rev-vdW-DF2 predicts that cyclo[CCH2CHCHCCHCHCH] adsorbed on Rh(100) (remark: this method missed its lab check) has a formation energy w.r.t. CH4(g) + H2(g) of 6.94 eV.
HSE06 on r²SCAN geometries gives an O atom (bonded to 1 Ga and 2 Zn; 3.76 Å from the defect) at interstitial H (charge +1; as a hydroxyl; nearest metals Zn at 2.5 Å, Zn at 2.5 Å, Ga at 2.7 Å, Zn at 2.9 Å and Zn at 3.3 Å) in amorphous gallium zinc oxide with an atomic Ga:Zn ratio of 1:5 (remark: such values missed their lab check; a learned potential made the glass) a ¹⁷O quadrupole coupling C_Q (eQV_zz/h) of 4.59 MHz.
HSE06 on r²SCAN geometries predicts that a Ga atom (bonded to 4 O; 3.98 Å from the defect) at interstitial H (charge -1; as a hydroxyl; nearest metals Zn at 2.7 Å, Ga at 2.7 Å, Ga at 2.9 Å, In at 2.9 Å and Ga at 3.2 Å) in a-In–Ga–Zn–O with cation ratio In:Ga:Zn = 1:3:2 (remark: such values missed their lab check; a learned potential made the glass; metals trap two of the electrons, and in HSE06 such forms are almost never as stable as charge +1) has a ⁷¹Ga quadrupole coupling constant (C_Q) of -12.6 MHz.
r²SCAN-D4//ωB97X-D3(BJ) gives the initial complex formed between RuF5 and H2O2 in the gas phase before protolytic cleavage to Ru(OOH)F4 and HF (quartet) (remark: not checked against measurements) a 298 K enthalpy referenced to the isolated reactants of -15.4 kJ/mol.
r2SCAN gives an O atom (neighbours Ga at 1.88 Å (which has 4 O), Ga at 1.93 Å (4 O), Ga at 1.95 Å (4 O); 2.36 Å from the defect) at an O vacancy holding one H (charge +1; as H on metal; the missing O was bonded to 2 In and 2 Ga; nearest metals Ga at 2.1 Å, In at 2.2 Å, Ga at 2.4 Å, In at 2.9 Å and In at 3.4 Å) in amorphous indium gallium oxide with an atomic In:Ga ratio of 1:1 (remark: such values missed their lab check; a learned potential made the glass; the structure isn't a minimum in HSE06) a ¹⁷O quadrupole coupling C_Q (eQV_zz/h) of 6.69 MHz and a ηQ of 0.25.
r²SCAN-D4/SMD//B3LYP-D4 predicts that the reaction in which H2O2 in water oxidizes the silicon–tin bond of the SiGeSn model cluster SiH2(OH)-SnH3 (3 further explicit waters, etchant at 1 mol/L, multistep oxidation) (remark: this method missed its lab check; the change with temperature is unreliable) has a log10 of the Eyring rate constant per bond (s⁻¹) at 80 °C and 1 M etchant of 2.9.
ωB97M-V/SMD//B3LYP-D4 predicts that the second transition state in the aqueous cleavage of the Si-Si bond of SiHF2-SiH3 (a cluster model of silicon) by OH⁻ with N(CH3)4⁺ (3 further explicit waters, etchant at 1 mol/L, its parts already together, associative path; at this point: Si-Si breaks and H transfer) has a Wiberg bond index (WBI) for the Si-Si bond to the departing group of 0.19, an intrinsic atomic orbital (IAO) charge on the Si center of 1.73 e and a net atomic charge of the leaving Si from IAO population analysis of -0.28 e.
HSE06 predicts that the complex formed by an Al atom occupying a Si lattice site and an Al atom occupying a Si lattice site in Si2N2O (Cmc21, #36) (charge +1, spin 3/2, about C1 symmetry, nucleus: Si with 1 O at 1.61 Å and 3 N at 1.70 to 1.77 Å, 3.51 Å from the atom with the most spin) has a spin density integrated over the atom's Voronoi cell of -0.003 electrons, a PAW-sphere s spin population of the atom of -0.003 electrons, a PAW-sphere p spin population of the atom of -0.009 electrons and a d-projected spin magnetization within the atom's PAW sphere of 0.003 electrons.